When an O vacancy near the interface of amorphous HfO2 on amorphous In2O3 (3.7 Å into the amorphous In2O3 from interface 1, at a site bonded to 3 In) is calculated with HSE06 (remark: one site in one model; shallow levels aren't counted; a lower structure may be missing), the most stable charge state over the full E_F range of the a-In2O3 bandgap is 2 e.